Compound  Space group  System  Theory  Result
Sr3SbBO3  P63/mmc  -  an estimate of Eu²⁺'s light (r2SCAN+U ΔSCF and a learned potential's force constants)  estimated Stokes shift of the Eu²⁺ emission 0.22 eV; est. emission FWHM (Eu²⁺, 300 K) 189 meV
Cs2KZrOF5  I4mm  -  DFT (r2SCAN)  mean atomic volume 20.1 Å3/atom
minrecordite (CaZn(CO3)2)  -  -  r2SCAN+rVV10  heat of formation -2.05 eV/atom
LaCoN3  C2/m  -  hybrid DFT (HSE06)  calculated direct band gap 1.81 eV
ZrGe2O6  Pbcn  -  DFT (LDA)  K_0 238 GPa
Ni5Zn2Sb  Cmmm  -  DFT (r2SCAN)  G 47 GPa; Young's modulus of elasticity 130 GPa
Hg2BeTe3  Cmc21  neutral Hg vacancy, Hg-rich  r2SCAN+rVV10  formation energy 1.23 eV
Cu2ZnSiSeS3  Pc  elements: metals  DFT (r2SCAN)  formation energy of the most stable exchange antisite pair 0.25 eV
Cu2HgSiTe3S  Cm  -  DFT (r2SCAN)  mean atomic volume 25.7 Å3/atom
GdDyC4  Cmmm  -  DFT (r2SCAN)  G 46 GPa; Young's modulus of elasticity 123 GPa
Ir2BeGa  Fm-3m  -  DFT (r2SCAN)  K_0 262 GPa
Bi17In6SbO36  P1  -  r2SCANh  mean atomic volume 16.5 Å3/atom